| Compound | Space group | System | Functional | Remark | Hafnium-177 hyperfine interaction tensor eigenvalue closest to zero [MHz] | ¹⁷⁷Hf HFC principal value A_ii (second largest in magnitude) [MHz] | Largest-magnitude principal value of the ¹⁷⁷Hf hyperfine tensor [MHz] |
|---|---|---|---|---|---|---|---|
| monoclinic hafnium dioxide | - | La–vacancy complex (La_Hf–Va_O), charge +2, spin 1/2, on the O site with 3 Hf at a mean 2.08 Å, about C1 symmetry, nucleus: Hf with 7 O at 2.03 to 2.59 Å, 2.59 Å from the atom with the most spin | HSE | the isotropic part lacks core polarization | -3.89 | -4.34 | -4.48 |
| indium gallium zinc oxide | P2/m, No. 10 | Hf–O complex (Hf_In–O_i), Ga and Zn ordered in rows, charge +2, spin 1/2, on the In site with 6 O at a mean 2.19 Å, about Cs symmetry, nucleus: Hf with 7 O at 2.04 to 2.30 Å, part of the defect, 2.3 Å from the atom with the most spin | HSE | the isotropic part lacks core polarization | -7.05 | -7.53 | -8.94 |
| hafnium zirconate | Pc, No. 7 | Sb substituting for Hf (Sb_Hf), polar orthorhombic phase, Hf and Zr in alternate (001) planes, charge -2, spin 1/2, about C1 symmetry, nucleus: Hf with 7 O at 2.01 to 2.22 Å, 3.44 Å from the atom with the most spin | HSE | hardly checked against measurements for such a metal; this charge is never the stable one; a lower, rearranged state exists; the isotropic part lacks core polarization | 12.6 | 14.2 | 15.4 |
| hafnon (hafnium orthosilicate) | - | antisite Si on the Hf sublattice (Si_Hf), charge -1, spin 1/2, about C1 symmetry, nucleus: Hf with 8 O at 2.07 to 2.27 Å, 6.85 Å from the atom with the most spin | HSE | the isotropic part lacks core polarization | 2.11 | 2.16 | 2.51 |